wurtzite CoO(0001) with 5.7 bridging OH per nm² (a model of cobalt's native oxide) versus methylated amorphous SiO2 (a model of SiOCH), with 2.8 Si-CH3 and 1.4 OH per nm², initial uptake of bis(ethylcyclopentadienyl)ruthenium after the inhibitor aniline (100 Pa; a layer with a one-molecule gap in each cell wherever it stays), precursor at 10 Pa
functional: transition-state theory on optB88-vdW//r²SCAN+rVV10 (no better than guessing on published processes)
remark: r2SCAN+rVV10 missed its lab check on sticking probabilities; first steps on ideal surfaces, not a film's selectivity; one patch of a glass that a learned potential made; the limits are for a further step that takes 1 s or no time; the slab may have a lower form; this approach missed its lab check on selectivity; this method nearly closes the oxide's gap; uptake on SiOCH is rough; uptake on oxidised Co is rough
lower bound of log10 of the oxidized-Co-to-SiOCH uptake-rate ratio at 150 °C: -4.0
upper bound on log10(r$_{ox}$-Co/r_SiOCH) at 150 °C: 18.1